DFT results

At the WC level, delta-Al3Ni2 (space group P-3m1) shows an electronic DOS in a window of about ±0.2 eV centered on the Fermi energy of 0.266 states/eV per atom. According to r2SCAN+D3(BJ)-ATM, an isolated sheet of hexagonal NbSe$_{2}$ (space group #194) (2 ML) has an electronic DOS in a window of about ±0.2 eV centered on the Fermi energy of 0.885 states/eV per atom.